DFT results

According to LAK ΔSCF on r2SCAN geometries, an O atom (of a hydroxyl; neighbours Zn at 2.15 Å (which has 3 O), In at 2.18 Å (6 O), In at 2.37 Å (5 O); H at 0.977 Å; 0.98 Å from the defect) at interstitial H (charge -1; as a hydroxyl; nearest metals Ga at 2.4 Å, In at 2.5 Å, Zn at 2.5 Å, In at 2.8 Å and In at 2.8 Å) in a-InGaZnO4 cooled at a rate of 270 × 10¹² K/s (remark: a learned potential made the glass; metals trap two of the electrons, and in HSE06 such forms are almost never as stable as charge +1; includes a lasting rearrangement of the glass; without the cell's charged background, about 0.2 eV higher per unit of positive charge) has an E_B(O 1s) − ⟨E_B(O 1s, defect-free film)⟩ of 1.08 eV.